Calculated properties

[HSE] cubic La2O3 (Ia-3), Ag on La's site, on the 24d site with 6 O neighbours at a mean 2.45 Å (remark: a charge may not be stable): luminescence band width at 300 K for capture of an electron by the defect with charge -1 = 0.72 eV
[HSE] monoclinic Ga1 In1 O4 Zn1 (#10), W_In-V_Ga associate, Ga and Zn ordered in rows, charge -1, spin 1/2, on the In site with 6 O at a mean 2.19 Å, about C1 symmetry, nucleus: Ga with 5 O at 1.79 to 2.14 Å, 3.62 Å from the atom with the most spin (remark: sensitive to the k-mesh; the sign means little, as η is near 1): ⁶⁹Ga nuclear quadrupole coupling eQV_zz/h = -41.1 MHz, EFG asymmetry parameter η = 0.91
[HSE06-D3(BJ)//r2SCAN+rVV10 with a ωB97M-V cluster correction] NH2/NH-terminated β-Si3N4(0001) (6.0 NH2/nm², 6.0 NH/nm²), etch step (*N)2(*NH)Si(OCH3) + HF(g) → (*N)2(*NH)SiF + CH3OH(g) (HF replacing OCH3), periodic slab with a lateral area of 1.50 nm² (remark: r2SCAN+rVV10 missed its lab check on barriers): activation barrier relative to the adsorbed reactants = 2.13 eV
[r2SCAN+rVV10 on rev-vdW-DF2 geometries] bare Au(111), ordered monolayer of the alkyne C8H6 (R-C≡CH → RCC* + ½ H2, R = phenyl), 3.92 molecules per nm², 2 per cell (remark: not checked against measurements; without the herringbone reconstruction): per-molecule reaction energy ΔEr (from the uncoated surface and gaseous reactant, ΔEr < 0 favorable) = -0.30 eV, work function Φ of the uncoated substrate = 5.30 eV
[rev-vdW-DF2] the sublimation Zn2(C6H14O2PSe2)4(s) → Zn2(C6H14O2PSe2)4(g) (C6H14O2PSe2 has SMILES CC(C)OP(=[Se])([Se-])OC(C)C), molecular crystal, space group C2/c, 2 formula units per primitive cell (remark: this method missed its lab check on differences between like compounds; this functional's sublimation energies depend on the pseudopotentials): ΔE_sub (static, no vibrations) = 233.4 kJ mol⁻¹, enthalpy of sublimation at 298 K, estimated as the static sublimation energy minus 2RT = 228.5 kJ mol⁻¹, static sublimation energy without molecular relaxation = 246.6 kJ mol⁻¹, molecular relaxation energy (gas-phase minimum minus isolated molecule at its crystal geometry) = -13.2 kJ mol⁻¹
[harmonic transition-state theory on rev-vdW-DF2] reaction Al(CH3)2Cl* → Al(CH3)Cl* + CH3* on Al/Sc-terminated Al3Sc(111) precovered with 5.2 I per nm², simulation cell of 1.16 nm² in the surface plane (remark: this method missed its lab check on clean surfaces' barriers; the layer rearranges into a higher form than its reference, and a lower one may exist; may be too fast, as any rise to the separated fragments isn't counted): log₁₀ of the forward rate constant kf (s⁻¹) at 200 °C = 3.7, log₁₀ of the forward rate constant kf (s⁻¹) at 300 °C = 5.1, log₁₀ of the forward rate constant kf (s⁻¹) at 400 °C = 6.1
[PBEsol on r2SCAN geometries] an extra Co atom in amorphous ZnSnO3, charge +2, Fermi level at mid-gap, mean over cells' lowest sites (remark: not checked against measurements; a learned potential made the glass; charge or spin leaves the guest in some cells; this method may prefer other sites): solution energy with bulk cobalt as the reference state = -1.30 eV, insertion energy relative to an isolated Co atom = -7.12 eV
[RPBE on rescaled rev-vdW-DF2 geometries] subsurface O (interstitial) at stepped Ir(211), O coverage 5.5 atoms/nm² (4 per cell), most weakly bound atom at its most stable site 2.15–4.3 Å below the surface, the rest staying adsorbed (remark: the same calculation in rev-vdW-DF2 missed its lab check on pure metals): energy with respect to surface-adsorbed O = 3.43 eV
[r2SCAN+rVV10] α-cristobalite SiO2(101) with 4.9 single silanols per nm², band of the O-H stretch of weakly hydrogen-bonded OH bonded to Si (one mode per cell) at the reacting site after the step O-HfCl3* + Me2NNH2 → O-HfCl2(NHNMe2)* + HCl (earlier: HfCl4 binds at O-H and loses Cl as HCl), 1.6 nm² cell (remark: such values missed their lab check in r2SCAN+rVV10; the product may have lower forms): harmonic normal-mode frequency = 3777 cm^-1, harmonic wavenumber after deuteration (H → D) = 2753 cm^-1
[r2SCAN molecular dynamics] bare Si(111), with adatoms and rest atoms (2×2), one impact of a neutral 50 eV Ar atom, incident at 0° to the surface normal, trajectory 1.28 Å and 1.35 Å from two Si atoms at 1.3 Å and 1.8 Å below the top respectively, 0 K slab, depth zero at the host's highest atom and increasing inward (remark: one trajectory, not a mean): E_kin,slab(t = 23 fs) = 6.23 eV, E_kin,slab(t = 28.8 fs) = 14.12 eV, E_kin,slab(t = 58.7 fs) = 19.73 eV, E_kin,slab(t = 202 fs) = 7.57 eV, E_kin,slab(t = 328 fs) = 8.21 eV, E_kin,slab(t = 496 fs) = 6.34 eV
[rev-vdW-DF2] splitting of surface-bound RhCl3 into surface-bound RhCl2 and Cl on the Al/Rh-terminated (110) face of RhAl already carrying 11.9 adsorbed hydrogen atoms per square nanometer, simulation cell of 1.01 nm² in the surface plane: length of the breaking Rh-Cl bond in the transition state = 2.83 Å, abs(ν_imag) at the TS, rigid slab = 80 cm^-1, transition-state net Bader charge of the adsorbate = -2.12 e, zero-point energy correction to the forward activation energy = -0.02 eV
[LAK on r2SCAN geometries] InP:Ca (F-43m, N_Ca = 6.1×10²⁰ cm⁻³, 3.12% of In sites), regular array of uncharged dopant atoms, r2SCAN+rVV10-optimized cell of the undoped host, spin-orbit effects omitted (remark: the same calculation in HSE06 missed its lab check): calculated energy gap change of the dopant-free host with an equal number of holes in a homogeneous neutralizing background = 0.009 eV, blue shift of the absorption edge of the undoped host at the same hole concentration in jellium = 0.324 eV, hole optical effective mass (undoped host, same hole concentration, jellium background) = 0.554 mₑ, unscreened plasma energy of the undoped host at the same hole concentration with a jellium background = 1.24 eV